Computed values

According to DFT-HSE06, a substitutional Ga impurity at the Ti site (GaTi) in O<sub>6</sub>Pb<sub>2</sub>TiZr (R3m, no. 160) has a Δr(Ga) from the lattice site, q = +3 of 0.15 Å.